Computed values

crystal	system	functional	remark	shift of the vacuum level by the adsorbate (relative to the adsorbate-free surface) [eV]
dried a-SiO2 with strained, exposed Si atoms and 1.4 free OH groups per nm²	intact adsorbed SiMe3(NHSiMe3), coverage = 0.69/nm2	r2SCAN on r2SCAN+rVV10 geometries	one small patch, and a learned potential made the glass; the surface is metastable, as it has a lower form	-1.15
a-Al2O3 (7.2 F/nm²)	intact adsorbed BF3, coverage = 0.90/nm2	r2SCAN on r2SCAN+rVV10 geometries	one small patch, and a learned potential made the glass; the surface is metastable, as it has a lower form; a bond of the surface opens	0.65
clean m-HfO2(-111)	reacted B2H6 (rearranged), coverage = 0.76/nm2	r2SCAN on r2SCAN+rVV10 geometries	other products may be lower	0.28